Q: What does r2SCAN on r2SCAN+rVV10 geometries give for an N atom (in C6H18N3Sn; bonded to 2 C and Sn, and to Ir of the surface; one of 2 alike) of reacted Sn(NMe2)4 (split into C6H18N3Sn (on Ir) and C2H6N (on Ir)) on clean (111) surface of iridium (adsorption density 0.98 nm⁻²) (remark: other products may be lower)?
A: The Bader charge on N in the ground state is -1.16 e, the Q$_{Bader}$ of N (final state, incl. core-hole charge) is -1.16 e, the number of electrons gained by the adsorbate on core-hole formation from Bader analysis, which overestimates the charge transfer is 0.72 and the range (max − min) of N 1s shifts over like atoms in the initial-state approximation is 0.11 eV.

Q: What does transition-state theory on rev-vdW-DF2//r2SCAN+rVV10 give for the reaction HfCl4 → HfCl3* + Cl* at a full inhibitor layer of isopropanol (bound by iPrOH → C3H7O* + ½ H2; 3.8 per nm²), less one molecule per cell, on bare ruthenium(0001) (1.57 nm² supercell, gas pressure 10 Pa) (remark: not checked against measurements; a higher saddle may lie on the way; no saddle was found; the inhibitors move aside, over an unknown barrier; the product can fall back, so it assumes a further step that takes 1 s; the products lie above the transition state; with estimated vibrations)?
A: The log10 of the site-normalised net rate (s⁻¹) at 150 °C, parallel reactions not considered is -13.5, the log10 of the site-normalised net rate (s⁻¹) at 250 °C, parallel reactions not considered is -10.9 and the log10 of the site-normalised net rate (s⁻¹) at 350 °C, parallel reactions not considered is -9.2.

Task: estimate the LAK on r2SCAN geometries result for a Zn atom (bonded to 4 O; 3.95 Å from the defect) at interstitial H (charge +1; as a hydroxyl; nearest metals Ga at 2.4 Å, In at 2.6 Å, Ga at 2.8 Å, Ga at 2.9 Å and Zn at 3.0 Å) in glassy InGaZnO$_{4}$ (remark: such values missed their lab check; a learned potential made the glass; includes a lasting rearrangement of the glass).
Answer: ⁶⁷Zn quadrupole coupling C_Q (eQV_zz/h) -22.7 MHz

Task: estimate the r2SCAN+rVV10 result for the reaction C2H3O2* + NH3 → AcOH + NH2* at a full inhibitor layer of acetic acid (bound by AcOH → C2H3O2* + ½ H2; 6.7 per nm²) on bare copper(111) (1.48 nm² of surface per supercell) (remark: other bonds change too).
Answer: d$_{TS}$(H–O) of the bond formed in the reaction 1.13 Å, N–H separation at the saddle point for the bond that breaks 1.38 Å, O-Cu interatomic distance at the TS geometry (shorter of two bonds broken in the reaction) 2.03 Å, oxygen–copper distance in the transition state for the longer of the two such bonds broken in the reaction 3.60 Å, lower bound on ν$_{imag}$ of the transition state 357 1/cm and ΔZPE‡ relative to the separated reactants 0.02 eV

Task: estimate the HSE06 at r2SCAN's lattice result for the point defect H$_{i}$ in hafnon (hafnium silicate) (charge -1, C2h symmetry, local vibrational mode: the highest of 2) (remark: rough, as the stretch pulls hard on its neighbours).
Answer: harmonic wavenumber ν̃ 2207 1/cm

Task: estimate the r2SCAN+rVV10 with PBEsol's Born charges and ε∞ result for rutile-type TiO$_{2}$ with 1 Be and 2 Ta substituted on the Ti sublattice per 16-formula-unit cell (stress-free monoclinic cell (Cm), most stable ordering examined, axes of the rutile prototype with a ≤ b, constant-strain values for one domain at 0 K) (remark: this method missed its lab check; the rutile cell is partly reconstructed; the rutile cell can't hold a distortion that may lower it; the cell is polar, so this may be a frozen ferroelectric's response; undoped rutile TiO2 comes out much too soft).
Answer: mean static relative permittivity 134, static dielectric tensor component ε$_{aa}$ 104, static dielectric constant along b 117 and static permittivity ε$_{c}$ 182

Q: What does HSE06 on r2SCAN geometries give for an O atom (bonded to 1 In and 2 Zn; 3.11 Å from the defect) at an O vacancy holding one H (charge +1; as H on metal; the missing O was bonded to 3 In; nearest metals In at 2.1 Å, In at 2.1 Å, In at 2.6 Å, In at 3.3 Å and Zn at 3.5 Å) in amorphous In-Ga-Zn oxide (In:Ga:Zn = 2:1:2) (remark: such values missed their lab check; a learned potential made the glass)?
A: The ¹⁷O C_Q is 5.14 MHz.

Task: estimate the DFT-r2SCAN result for polar orthorhombic (Pca21) Hf0.5Zr0.5O2 with In on 18.8% of the cation sites and compensating vacancies on 4.69% of the O sites (stress-free, one quasi-random Hf13Zr13In6O61 cell) (remark: the polar phase is strongly distorted; a more distorted form of the stress-free polar phase is lower).
Answer: direction-averaged clamped-strain static permittivity 26.1, ε$_{a}$ at fixed strain (static, long axis) 23.1, ε$_{b}$ at fixed strain (static) 26.7 and static k value along the polar c axis at fixed strain 28.5